* sapphire (aluminum(III) oxide), As(Al), charge -3, spin 1/2, about C1 symmetry, nucleus: As with 2 O at 1.99 to 2.01 Å, part of the defect and with the most spin: DD-PBE0 on HSE06 geometries (remark: this charge is never the stable one; the isotropic part lacks core polarization) A_iso(⁷⁵As) -136 MHz, ⁷⁵As anisotropic HFCC (A∥ − A_iso)/2 249 MHz